We ran rev-vdW-DF2 on N(CH3)2_ads on rhodium (111) and found that its shortest N-Rh distance (adsorbate N, surface Rh) is 2.10 Å, its maximum C-H bond length within the adsorbate is 1.11 Å and its C–N bond length in the adsorbate is 1.47 Å.